Crystal; Symmetry; Case; Functional; Remark; Result
baddeleyite-type HfO₂; -; yttrium-copper pair (Y_Hf–Cuᵢ), charge +2, atom: Y with 7 O at 2.16 to 2.34 Å, part of the defect; HSE06 ΔSCF on r2SCAN geometries; such values missed their lab check, which had only other elements; Y 3d binding energy minus that of yttrium substituting for hafnium in charge state -1 0.93 eV
α-SnO; P4/nmm; Y on Sn's site next to Y on Sn's site, charge +2, atom: Y with 5 O at 2.19 to 2.29 Å, part of the defect; r2SCAN ΔSCF; "such values missed their lab check, which had only other elements; less sure, as charge may have moved towards the hole"; "Y 3d binding energy minus that of yttrium substituting for tin in charge state +1 -0.01 eV; final-state relaxation contribution to the Y 3d BE shift (reference: Y on the Sn sublattice at charge +1) 0.23 eV"
cubic Y2O3; Ia-3; Ge on Y's site next to interstitial O, charge +1, on the Y site with 6 O at 2.25 to 2.33 Å, atom: Y with 7 O at 2.18 to 2.69 Å, 2.7 Å from the defect; PBEsol ΔSCF on r2SCAN geometries; such values missed their lab check, which had only other elements; "ΔE_B(Y 3d) relative to the same site in the perfect lattice 0.26 eV; Y 3d binding energy minus its site-averaged value in the defect-free lattice 0.24 eV"